Simulation summary

amorphous indium gallium zinc oxide with an atomic ratio of In:Ga:Zn = 1:4:1, O atom (bonded to 3 In; 3.97 Å from the defect) at an O vacancy holding two H (charge 0; as two H on metals; the missing O was bonded to 3 Ga; nearest metals Ga at 1.8 Å, Ga at 2.0 Å, Ga at 2.4 Å, Ga at 2.8 Å and Zn at 3.2 Å); DFT (r2SCAN) (remark: not checked against measurements; a learned potential made the glass; with the core hole its sign may differ); initial-state O 1s core-level binding energy shift relative to the O average in the defect-free film -0.29 eV; initial-state chemical shift of the O 1s XPS binding energy from the same atom's defect-free value 0.03 eV
amorphous Ga-Zn mixed oxide with a molar Ga-to-Zn ratio of 1:5, O atom (neighbours Ga at 1.88 Å (which has 4 O), Zn at 2.01 Å (4 O), Zn at 2.06 Å (4 O), Zn at 2.17 Å (4 O)), defect-free, quenched sample 1; DFT (r2SCAN) (remark: not checked against measurements; a learned potential made the glass); initial-state O 1s core-level binding energy shift relative to the O average in the defect-free film 0.13 eV
amorphous indium gallium zinc oxide with an atomic ratio of In:Ga:Zn = 5:1:3, O atom (neighbours Zn at 2.01 Å (which has 4 O), In at 2.12 Å (3 O), In at 2.16 Å (5 O), In at 2.34 Å (6 O); 2.65 Å from the defect) at an O vacancy holding two H (charge 0; as two H on metals; the missing O was bonded to 3 In and 1 Ga; nearest metals Ga at 1.9 Å, In at 2.3 Å, In at 2.3 Å, In at 2.4 Å and In at 3.5 Å); DFT (r2SCAN) (remark: not checked against measurements; a learned potential made the glass; with the core hole its sign may differ); initial-state O 1s core-level binding energy shift relative to the O average in the defect-free film 0.53 eV; initial-state chemical shift of the O 1s XPS binding energy from the same atom's defect-free value 0.68 eV
amorphous indium gallium zinc oxide with an atomic ratio of In:Ga:Zn = 2:3:1, O atom (bonded to 1 In and 2 Ga; 2.65 Å from the defect) at an O vacancy holding one H (charge +1; as H on metal; the missing O was bonded to 1 In, 2 Ga and 1 Zn; nearest metals Ga at 2.0 Å, Ga at 2.2 Å, Zn at 2.2 Å, In at 2.6 Å and Ga at 2.9 Å); DFT (r2SCAN) (remark: not checked against measurements; a learned potential made the glass; includes a lasting rearrangement of the glass; without the cell's charged background, about 0.2 eV higher per unit of positive charge; with the core hole its sign may differ); initial-state O 1s core-level binding energy shift relative to the O average in the defect-free film 0.23 eV; initial-state chemical shift of the O 1s XPS binding energy from the same atom's defect-free value -0.02 eV
amorphous indium gallium zinc oxide with an atomic ratio of In:Ga:Zn = 1:2:1, O atom (bonded to 1 In, 2 Ga and 1 Zn; 2.72 Å from the defect) at interstitial H (charge +1; as a hydroxyl; nearest metals Ga at 2.5 Å, In at 2.7 Å, Zn at 2.7 Å, In at 2.9 Å and Ga at 2.9 Å); DFT (r2SCAN) (remark: not checked against measurements; a learned potential made the glass; without the cell's charged background, about 0.2 eV higher per unit of positive charge; with the core hole its sign may differ); initial-state O 1s core-level binding energy shift relative to the O average in the defect-free film 0.29 eV; initial-state chemical shift of the O 1s XPS binding energy from the same atom's defect-free value 0.07 eV
amorphous In-Ga-Zn oxide (In:Ga:Zn = 10:1:1), O atom (bonded to 3 In and 1 Ga; to 2 In, 1 Ga and 1 Zn without the defect; 3.68 Å from the defect) at an O vacancy (charge +2; the missing O was bonded to 2 In and 1 Ga; nearest metals In at 2.0 Å, In at 2.2 Å, Ga at 2.3 Å, In at 3.6 Å and Zn at 3.8 Å); DFT (r2SCAN) (remark: not checked against measurements; a learned potential made the glass; includes a lasting rearrangement of the glass; without the cell's charged background, about 0.2 eV higher per unit of positive charge; with the core hole its sign may differ); initial-state O 1s core-level binding energy shift relative to the O average in the defect-free film 0.00 eV; initial-state chemical shift of the O 1s XPS binding energy from the same atom's defect-free value 0.06 eV
amorphous indium gallium zinc oxide with an atomic ratio of In:Ga:Zn = 2:1:1, O atom (bonded to 2 Ga and 1 Zn; 3.11 Å from the defect) at an O vacancy (charge +2; the missing O was bonded to 2 In and 1 Ga; nearest metals In at 2.2 Å, Ga at 2.9 Å, Zn at 3.2 Å, In at 3.4 Å and Ga at 3.8 Å); DFT (r2SCAN) (remark: not checked against measurements; a learned potential made the glass; without the cell's charged background, about 0.2 eV higher per unit of positive charge; with the core hole its sign may differ); initial-state O 1s core-level binding energy shift relative to the O average in the defect-free film 0.69 eV; initial-state chemical shift of the O 1s XPS binding energy from the same atom's defect-free value 0.33 eV
amorphous InGaZnO4 of low density (5.53 g/cm³), O atom (bonded to 1 In and 2 Ga; 3.44 Å from the defect) at an O vacancy (charge 0; the missing O was bonded to 2 In, 1 Ga and 1 Zn; nearest metals Zn at 1.5 Å, Ga at 1.6 Å, In at 2.3 Å, In at 2.6 Å and Zn at 3.8 Å); DFT (r2SCAN) (remark: not checked against measurements; a learned potential made the glass; with the core hole its sign may differ); initial-state O 1s core-level binding energy shift relative to the O average in the defect-free film 0.28 eV; initial-state chemical shift of the O 1s XPS binding energy from the same atom's defect-free value -0.09 eV